We ran LDA on 4L GaS (AbbA BccB CbbC AccA stacking) (bottom-up stacking notation, uppercase anions) (remark: not checked against measurements) and found that its lattice constant set equal to that of the freestanding monolayer is 3.532 Å, its ΔV (top vacuum − bottom vacuum) is 0.0 mV and its P_2D (out of plane, positive upward) is 0.000 pC/m.